When a sheet of BiSbTe3 is calculated with HSE03, the calculated largest energy gap near the Fermi level is 1.017 eV and the calculated occupied-unoccupied gap is 1.017 eV.

When the point defect Al(Sb)^× in AlSb (periodic cell with 32 atoms) is calculated with PBE+D4, the largest single-site spin moment (m_max) is 0.000 Bohr magnetons.

When the point defect Vac(Si)^× (site 6 of 6) in SiGe [Cm, no. 8] (Si-rich limit, 36-atom supercell) is calculated with revPBE (remark: doubtful: it includes the strain energy of another functional's geometry), the ΔEf is 2.6 eV.

We ran BLYP on a (110)-oriented surface of CoCu3 [Pmmm, no. 47] (film thickness 4.1 Å) and found that its N(E) within ~0.2 eV of EF is 0.973 states/eV per atom, its spin polarization near the Fermi level is -67.51 % and its largest single-site spin moment (m_max) is 1.694 Bohr magnetons.